Q: What does r2SCAN give for a 2D sheet of Sn2NbS6 (P-31m, no. 162) (1-layer-thick film) (remark: doubtful: the cells may differ in a second way, such as a distortion that only some of them made, so their differences needn't come from the stated change)?
A: The E_vac − EF is 6.11 eV.

Q: What does LDA give for the (100) surface of WPt2Ni (I4/mmm) (5.7 Å film)?
A: The density of states within about 0.2 eV of the Fermi energy is 1.147 states/eV per atom.

Task: estimate the HSE06 result for a (110)-oriented PdNaKSe2 surface (Cmc2_1, no. 36) (10.7 Å thick layer).
Answer: theoretical E_gap 0.30 eV

Q: What does HSE06 give for MgPd5Ga2 (I4/mmm)?
A: The density of states within about 0.4 eV of the Fermi energy is 0.180 states/eV per atom.

Task: estimate the r2SCAN+rVV10 result for the (10-10) surface of AuNiBi2 (P-3m1) (7.5 Å film).
Answer: density of states within about 0.2 eV of the Fermi energy 0.564 states/eV per atom

Task: estimate the r2SCAN result for the (001) surface of Co5Se8 (F-43m) (4.8 Å film).
Answer: E_vac − EF 5.11 eV

Q: What does PET-OMAD-S+D3(BJ) (machine-learned potential) give for KInIBr2 (P1)?
A: The K0 is 18 GPa.

Task: estimate the r2SCAN result for a neutral Ag-site vacancy (V_Ag) (site 2 of 3) in Al3Ag5 (C2/m, no. 12) (supercell of 24 atoms, under silver-rich conditions).
Answer: E_f 0.63 eV

Task: estimate the HISS result for a (100)-oriented CuRu4Nb3 surface (I4/mmm, no. 139) (8.8 Å thick layer).
Answer: density of states within about 0.2 eV of the Fermi energy 0.422 states/eV per atom

Q: What does HSE06 give for a (001)-oriented In4IrCa surface (Pmma, no. 51) (7.4 Å thick layer)?
A: The E_vac − EF is 3.52 eV.

Task: estimate the r2SCAN result for NiZn3O4 (Cmmm, no. 65) (remark: not the ground state).
Answer: electron effective mass 0.24 m0

Task: estimate the HSE06 result for Rh incorporated on the Zr sublattice (Rh_Zr) in monoclinic ZrO2 (P2_1/c, no. 14) (1/8 substitution).
Answer: theoretical HOMO-LUMO gap 1.929 eV, net μ_spin per cell 1 Bohr magnetons and maximum spin magnetic moment on a single atom 0.601 Bohr magnetons

Task: estimate the r2SCAN+SOC result for a (010)-oriented InPd2 surface (Pnma, no. 62) (6.3 Å thick layer).
Answer: density of states within about 0.2 eV of the Fermi energy 0.434 states/eV per atom

Q: What does HISS+SOC give for Pb incorporated on the Ge sublattice (Pb_Ge) in chalcopyrite MgGeP2 (12.5% Pb doping)?
A: The theoretical largest energy gap near the Fermi level is 2.365 eV and the theoretical HOMO-LUMO gap is 2.365 eV.
Experimentally, undoped MgGeP2 (sphalerite, F-43m) has a band gap of 2.0 eV.

Q: What does PBEsol give for the (110) surface of BaAg3Sb2 (C2/m) (8.8 Å film)?
A: The E_vac − EF is 3.51 eV.

Task: estimate the r2SCAN result for a neutral Hf-site vacancy (V_Hf) in TiHf2Mg2 (I4/mmm, no. 139) (25-site supercell).
Answer: density of states within about 0.4 eV of the Fermi energy 0.739 states/eV per atom

Q: What does optPBE-vdW give for a (110)-oriented ThCs2H2S4 surface (P-1, no. 2) (6.5 Å thick layer) (remark: doubtful: it includes the strain energy of another functional's geometry)?
A: The E_surf is 0.44 J/m^2.

Task: estimate the PBEsol+DMFT result for HfZrMoZn (P4mm).
Answer: largest paramagnetic-state d-shell local moment at long times 0.129 Bohr magnetons, maximum short-time (τ = 0) d-shell moment 1.715 Bohr magnetons and effective mass enhancement 1.046

Q: What does rVV10 give for a 2D sheet of InBiSb2Se6 (Cm, no. 8) (1-layer-thick film) (remark: doubtful)?
A: The E_vac − E_CBM is 5.00 eV.

Task: estimate the HSE06 result for Ru substituting for Al in Al (I4/mmm) (6.25% Ru).
Answer: density of states within about 0.4 eV of the Fermi energy 0.380 states/eV per atom

Task: estimate the MACE-MPA-0 (machine-learned potential) result for Pb incorporated on the Ag sublattice (Pb_Ag) in Ag2Au2Sr (I4/mmm, no. 139) (1/10 substitution).
Answer: ΔE_sub 0.02 eV

Q: What does PBEsol give for a (110)-oriented Ga3Ni2Mn surface (P4/mmm, no. 123) (3.9 Å thick layer)?
A: The E_surf is 1.50 J/m^2.

Q: What does HSE06 give for neutral O in an interstitial position (O_i) in ordered Sr0.5Ca0.5Y2S4 (R3m, no. 160) (28-site supercell)?
A: The theoretical largest energy gap near the Fermi level is 3.510 eV and the theoretical HOMO-LUMO gap is 3.510 eV.

Task: estimate the PBEsol result for Si incorporated on the Cr sublattice (Si_Cr) (6-fold site) in C14 Cr2Ti (P6_3/mmc, no. 194) (1/24 substitution).
Answer: density of states within about 0.4 eV of the Fermi energy 0.812 states/eV per atom